First-principles data

RPBE gives diffusion of the Rh self-interstitial along the Σ3 (111)[1-10] symmetric tilt grain boundary in CsCl-type RhAl (remark: not checked against measurements; the defect's lowest form includes an antisite, and might come apart) a segregation energy referenced to the identical defect in bulk RhAl (negative values favor segregation) of -5.04 eV.